Cd1 Hg4 S3 Te2 (space group R3m) by r²SCAN => heat of formation -0.25 eV/atom